Calculated properties

| compound | system | functional | distance from the Al atom to its nearest neighbour, O (charge +3) [Å] | displacement of the Al atom from the lattice site (charge +3) [Å] |
|---|---|---|---|---|
| rutile SnO2 | aluminum-for-tin substitution (AlSn) | HSE06 | 1.74 | 1.27 |